PbAs$_2$O$_6$ [P$\bar{3}$1m, No. 162] by r2SCAN → atomic volume 13 A^3/atom
Ba$_2$Fe$_2$As$_4$O$_{11}$ [I4/mcm, No. 140] by r2SCAN+U → maximum magnetic moment on an individual atom 3.72 μ_B, saturation magnetization 0.00 T, magnetic energy difference ΔE = E$_{other}$ − E$_{FM}$ (lowest-energy other order) -178 meV per magnetic atom